DFT results

[r²SCAN+rVV10] isolated Ir(ads) at step B (triangular microfacet) of Au(111) (remark: the adatom is metastable, as it's lower once it enters or rearranges the surface; functionals disagree on its spin): energy change for attachment to the step from the lower terrace, relative to the terrace site = -1.152 eV